Q: What does HSE give for the (001) surface of CaBiO(PO4) (P-1) (ending in O over Bi, from the bulk band edges)?
A: The electron affinity χ is 1.58 eV.

Q: What does HSE give for triclinic Rb2Li2GeO4(001) surface (P-1) (top layer Rb, then O, from the bulk band edges)?
A: The electron affinity χ is -0.84 eV.

Task: estimate the HSE result for alpha-boron(0001) surface (R-3m) (top layer B, then B and B, from the bulk band edges).
Answer: electron affinity χ 3.95 eV

Task: estimate the HSE result for cubic SrLa2O4(100) surface (Fd-3m) (top layer half a layer of Sr, then 2 O, from the bulk band edges).
Answer: electron affinity χ 0.24 eV